[PBE+U] Pb₃V₄O₁₃ in R3m: heat of formation = -2.08 eV per atom